{"compound": "ordered CdS0.5Se0.5(110) surface", "space_group": "P4/mmm", "system": "8.3 Å film", "method": "DFT-LDA", "remark": "doubtful", "N(E) within ~0.2 eV of E_F [states/eV per atom]": 0.132}
{"compound": "4H-copper", "space_group": "P63/mmc", "method": "DFT (PBEsol)", "N(E) within ~0.2 eV of E_F [states/eV per atom]": 0.315, "Fermi velocity averaged over the Fermi surface [10⁵ m/s]": 10.14}
{"compound": "HfTaC2(11-20) surface", "space_group": "R-3m", "system": "6.3 Å film", "method": "DFT-LDA", "remark": "doubtful", "N(E) within ~0.2 eV of E_F [states/eV per atom]": 0.439}
{"compound": "TaSnS2Se2", "space_group": "P2/m", "system": "isolated sheet, 1 layer", "method": "DFT-LDA", "N(E) within ~0.2 eV of E_F [states/eV per atom]": 0.390}
{"compound": "LiB2C4", "space_group": "Amm2", "system": "(010) surface, 3.9 Å film", "method": "PBEsol+D3", "N(E) within ~0.2 eV of E_F [states/eV per atom]": 0.490}
{"compound": "NbWS4", "space_group": "Cm", "method": "PBE+D3(BJ)", "N(E) within ~0.2 eV of E_F [states/eV per atom]": 0.452}
{"compound": "HfZr2Ti3N6(100) surface", "space_group": "C2/m", "system": "9.3 Å film", "method": "r2SCAN meta-GGA", "N(E) within ~0.2 eV of E_F [states/eV per atom]": 0.435}
{"compound": "ordered In0.5Ga0.5Sb", "space_group": "Cm", "method": "DFT (PBEsol)", "N(E) within ~0.2 eV of E_F [states/eV per atom]": 0.381}
{"compound": "Li3Ag", "space_group": "P63/mmc", "method": "WC", "N(E) within ~0.2 eV of E_F [states/eV per atom]": 0.358}
{"compound": "Pd", "system": "(001) film, about 10 Å thick, with Au for the outermost Pd", "method": "DFT (PBEsol)", "N(E) within ~0.2 eV of E_F [states/eV per atom]": 1.292}
{"compound": "Nb2WMo2", "space_group": "I4/mmm", "method": "DFT (PBE)", "N(E) within ~0.2 eV of E_F [states/eV per atom]": 0.538, "Hill shear modulus [GPa]": 94.56, "aggregate Young's modulus Y (VRH) [GPa]": 249.6, "single-crystal elastic constant C11 [GPa]": 401.8, "single-crystal elastic constant C12 [GPa]": 152.4, "single-crystal elastic constant C13 [GPa]": 144.8}
{"compound": "HfWC(11-20) surface", "space_group": "P3m1", "system": "6.2 Å film", "method": "DFT (PBEsol)", "N(E) within ~0.2 eV of E_F [states/eV per atom]": 0.685}